Computed values

CdS₃Te₂Zn₄ (space group R3m, #160), at 1 GPa by MACE-MPA-0 (machine-learned potential) -> mean atomic volume 24.6 Å^3/atom
tetragonal rutile O₂V, +0.75% biaxial strain in the (110) plane by PBEsol -> net magnetic moment μ 0.33 μB per atom
Hf₆Mo₂Pd₃W (space group Cmmm, #65) by SevenNet-l3i5 (machine-learned potential) -> Hill shear modulus 27.68 GPa, Hill-averaged Young's modulus 78.34 GPa, highest Γ-point phonon frequency of the simulation cell 155.8 1/cm, energy of mixing ΔE_mix (reference states: Hf₂MoPd and Hf₂WPd, both in space group P4/mmm) -1.541 meV per atom, νH 0.415, aggregate compressional wave velocity VP 3.781 km/s
GePdZr (space group P6₃mc, #186) by r²SCAN -> c-axis resistivity–mean free path product 43.04 10⁻¹⁶ Ω m²
MnCu2Al (space group Fm-3m), on the lattice of MnNi2Al by PBEsol -> lowest zone-center optical phonon frequency (negative if imaginary) 181.0 1/cm
PbTe₃ (space group P4/mmm, #123) by r²SCAN (remark: without LO-TO splitting) -> highest-frequency Γ mode without LO–TO splitting 126 1/cm
LiO8 (space group F222) by r²SCAN -> electronic density of states near the Fermi level (within about 0.2 eV) 0.286 states/eV per atom
Cd₂HgS₂Se (space group P1, #1) by PBEsol0 -> computed direct band gap 2.124 eV
BiNi₂ (space group Fd-3m, #227) by HSE06 -> net magnetic moment μ 0.32 μB per atom
AsO₅Ta (space group P4/nmm, #129), -3.6% uniaxial strain along [110] by PBEsol -> computed electronic band gap 3.74 eV
Hf3NbGa2N2 (space group P3m1) by HSE06 -> mean atomic volume 15.1 Å^3/atom
Ag4ICl3 (space group Pm-3m) by vdW-DF3-opt2 -> incompressibility 49 GPa